{"compound": "B-Nb2O5", "space_group": "C2/c", "system": "Cl on O's site, on the 8f site with 2 Nb neighbours at a mean 1.94 Å", "method": "HSE06", "remark": "this method missed its lab check on levels", "zero-phonon line energy E_ZPL for capture of a hole by the defect with charge 0 [eV]": 3.61, "Franck–Condon relaxation energy on hole trapping by the 0 charge state [eV]": 0.78, "average phonon energy for hole capture in charge state 0 [meV]": 84, "S (Huang–Rhys, lower bound) for h⁺ capture at q = 0": 9.3, "classical NMP hole-capture barrier (initial charge state 0) [eV]": 2.56, "emission peak energy for radiative hole capture in charge state 0 [eV]": 2.83}
{"compound": "low quartz (silicon dioxide)", "system": "point defect Pd_i", "method": "DD-RSH-CAM", "remark": "a lower state may be missing; this method missed its lab check on levels", "zero-phonon line energy E_ZPL for capture of a hole by the defect with charge 0 [eV]": 6.83, "Franck–Condon relaxation energy on hole trapping by the 0 charge state [eV]": 1.64, "average phonon energy for hole capture in charge state 0 [meV]": 71, "classical NMP hole-capture barrier (initial charge state 0) [eV]": 4.11, "emission peak energy for radiative hole capture in charge state 0 [eV]": 5.19, "luminescence band width at 300 K for capture of a hole by the defect with charge 0 [eV]": 0.86}
{"compound": "2H-WSe2", "space_group": "P63/mmc", "system": "I on Se's site", "method": "r²SCAN+rVV10 with HSE06 band edges", "remark": "this method missed its lab check on levels", "zero-phonon line energy E_ZPL for capture of a hole by the defect with charge 0 [eV]": 1.20, "Franck–Condon relaxation energy on hole trapping by the 0 charge state [eV]": 0.04, "luminescence band width at 300 K for capture of a hole by the defect with charge 0 [eV]": 0.10}
{"compound": "sinoite (disilicon dinitride oxide)", "system": "point defect La_Si", "method": "r²SCAN with HSE06 band edges", "remark": "the carriers may be the host's own; this method missed its lab check on levels", "zero-phonon transition energy for electron capture by the q = 0 defect [eV]": 4.56, "reorganization energy for electron capture by the q = 0 defect [eV]": 1.58, "⟨ħω⟩ (e⁻ capture, initial q = 0) [meV]": 75, "classical energy barrier to non-radiative electron capture by the defect in charge state 0 [eV]": 1.41, "full width at half maximum of the emission band at 300 K for electron capture at charge 0 [eV]": 0.86}